Simulation summary

1. tetragonal MgF2, Ca on the Mg site: HSE (remark: this charge state isn't settled) nearest-neighbour distance dNN of Ca (neighbour: F), charge 0 2.16 Å, displacement of Ca from the lattice site in charge state 0 0.00 Å